Computed values

[DFT-LDA] Zr6RuInSi (space group P-6, No. 174): calculated band gap = 0.0 eV
[HSE06 hybrid DFT] BaPt2Zn4, (100)-cut slab, about 8 Å thick (on the ordered crystal's own axes): calculated band gap = 0.0 eV
[r2SCAN meta-GGA] YAuAgIn (space group F-43m), (110) surface, 4.9 Å film: calculated band gap = 0.0 eV
[HSE03] (10-10)-oriented HfCu2Al surface (space group P63/mmc, No. 194), 7.2 Å film: calculated band gap = 0.0 eV
[TASK] In3GaSe4 (space group Cm): calculated band gap = 1.6 eV
[DFT-LDA] Y3ScIn4, (110)-cut slab, about 10 Å thick, with Al for the outermost In: calculated band gap = 0.0 eV
[HSE12s] (11-20)-oriented MgIn2As2 surface (space group P63/mmc, No. 194), 8.1 Å film: calculated band gap = 0.4 eV
[HSE06 hybrid DFT] W3MoS4Te4 (space group Cm, No. 8), two-dimensional (2D) nanosheet, 2 layers: calculated band gap = 1.7 eV
[HSE06 hybrid DFT] Mo3PtSe4Te4 (space group R3m, No. 160): calculated band gap = 0.0 eV
[DFT (PBEsol)] (100)-oriented PuIr2Si2 surface (space group P4/nmm, No. 129), 6.1 Å film (remark: not the ground state): calculated band gap = 0.0 eV
[WC] (010)-oriented BaCuBiTe3 surface (space group P21/m, No. 11), 4.4 Å film: calculated band gap = 1.3 eV
[CAM-B3LYP] Li2MgCoF6 (space group R3, No. 146): calculated band gap = 8.7 eV
[HSE06+D3(BJ)] ZrBrCl (space group R3m, No. 160), two-dimensional (2D) nanosheet, 3 layers: calculated band gap = 0.7 eV
[PBEsol+DMFT] Rh4P4SeS3 (space group R3, No. 146): calculated band gap = 1.6 eV
[HSE03] MoSiGe (space group P3212): calculated band gap = 0.4 eV
[HSE06 hybrid DFT] BaTeI (space group Immm), (010) surface, 13.0 Å film: calculated band gap = 2.2 eV
[HSE06 hybrid DFT] (110)-oriented Ca3SnSe4 surface (space group P4/mmm, No. 123), 5.9 Å film: calculated band gap = 2.3 eV
[HSE06 hybrid DFT] Sb2CrS6 (space group C2/m, No. 12), two-dimensional (2D) nanosheet, 2 layers: calculated band gap = 0.0 eV
[r2SCAN meta-GGA] (001)-oriented V2Pd3 surface (space group Cmcm, No. 63), 6.5 Å film: calculated band gap = 0.0 eV
[DFT-LDA] Zn2Si2P3Sb (space group C2, No. 5): calculated band gap = 0.8 eV
[HSE06 hybrid DFT] Ta2TiO6 (space group P42/mnm): calculated band gap = 0.0 eV
[HSE06 hybrid DFT] (10-10)-oriented Ta2Fe3Co surface (space group P63/mmc, No. 194), 12.2 Å film: calculated band gap = 0.0 eV
[HSE12s] (001)-oriented KTlCl4 surface (space group I41/a, No. 88), 15.1 Å film: calculated band gap = 4.1 eV
[HSE06+D3] InSbSe (space group Pm, No. 6): calculated band gap = 1.4 eV